formula  space group  theory  remark  mean distance from Mn to its 12 nearest neighbours [Å]
Mn6PdFe2  C2/m  PBEsol  not the ground state; doubtful  2.486